Calculated properties

BLYP predicts that hexagonal RbBrF<sub>2</sub> in P6<sub>3</sub>/mmc (remark: doubtful: it relaxed to a cell whose proportions differ from the given one's by over 8%) has a formation energy of -1.99 eV per atom.
r²SCAN predicts that ScRhZnCd3 in R3m has a formation energy of -0.19 eV per atom.